DFT results

Crystal, Space group, Method, Result
Sc2CrGaC, No. 123, r2SCAN, volume 16.0 Å³ per atom
TlCrMo2O8, No. 62, r2SCAN+U, energy of formation -1.95 eV per atom